Calculated properties

[LDA] (110)-oriented ScPtAgZn surface (F-43m), film 9.0 angstroms in thickness (remark: doubtful: it includes the strain energy of another functional's geometry): surface energy γ = 1.7 J m-2
[r²SCAN] RaAg2SiSe4 (I222), (001) surface, 12.5 Å film: EA = 3.5 eV
[TASK] MgZn2S3 (P63mc), Cl substituting for S (next to 3 Mg and 1 Zn), 4.17% Cl: theoretical max. energy gap near E_F = 3.885 eV, theoretical energy of the lowest unoccupied state relative to the highest occupied state = 0.000 eV
[LDA] (100)-oriented Li2InSbSe4 surface (I-4m2), film 8.4 angstroms in thickness (remark: doubtful: it includes the strain energy of another functional's geometry): surface energy γ = 0.4 J m-2
[r²SCAN+D3(BJ)-ATM] Y4N3 (Pm-3m): electronic density of states near the Fermi level (within about 0.4 eV) = 0.333 states/eV per atom
[PBEsol] Au2Bi3 (P63/mmc), indium dopant on a gold site, 1 out of 12: electronic density of states near the Fermi level (within about 0.4 eV) = 0.371 states/eV per atom
[r²SCAN] Ba2V2O5 (P4/mmm), neutral vanadium vacancy, 36-site supercell (remark: doubtful): maximum local spin moment = 1.658 μB
[PBEsol] antifluorite Rb2O: theoretical minimum direct energy gap = 2.204 eV
[GW (G0W0@HSE06)] Ti3SiO8 (P3m1): theoretical E_g = 6.7 eV
[MACE-MPA-0 (machine-learned potential)] NiAgAl2 (P4/mmm): E_form = -0.3 eV atom⁻¹
[PBEsol] KIrF6 (R-3m): magnetic moment per atom = 0.2 μB/atom
[PBEsol] CuBiO2 (Immm), phosphorus dopant on an oxygen site, 1 out of 16: substitution energy E_sub = 3.9 eV
[vdW-DF-cx] TaSnSe2 (P63/mmc), neutral Ta vacancy, 32-atom cell: electronic density of states near the Fermi level (within about 0.4 eV) = 0.460 states/eV per atom
[r²SCAN+rVV10] Ti2Fe3Sb2 (R3m), bismuth dopant on an antimony site (13-fold site), 1 out of 8: substitution energy E_sub = 1.6 eV
[DD-PBE0] Mg4Zn3O7 (R3), Ag substituting for Zn, 1 in 6 (remark: doubtful): theoretical max. energy gap near E_F = 2.367 eV
[PBEsol] In5Bi (R32), neutral In-on-Bi antisite, 24-atom cell, In-rich (remark: doubtful): defect formation enthalpy ΔH_f = 0.2 eV